{"compound": "nadorite (ClO2PbSb)", "method": "r²SCAN+rVV10", "pressure coefficient of the mean refractive index [10⁻³ per GPa]": 15.69, "stress-optical constant C_max [per TPa]": 16.12, "maximum M2 (longitudinal acoustic mode) [10⁻¹⁵ s³/kg]": 43.4, "maximum Brillouin figure of merit n⁷p²/(ρv) [10⁻⁹ m² s/kg]": 372.1}
{"compound": "TlBaInF6", "space_group": "F-43m", "method": "DFT-HSE06", "optical permittivity ε_opt": 2.51, "frequency of the lowest Γ-point optical mode [cm^-1]": -121, "maximum zone-center phonon frequency with LO-TO splitting [cm^-1]": 512}
{"compound": "H4TcTi3", "space_group": "P4/mmm, No. 123", "method": "DFT-r2SCAN", "net spin moment [μB/atom]": 0.00}
{"compound": "As2H3LiO7", "space_group": "C2/m, No. 12", "method": "DFT-r2SCAN", "mass density [g/cm3]": 3.38, "E_compound − E_competing phases [meV/atom]": -13, "cohesive energy of the solid [eV per atom]": 4.00}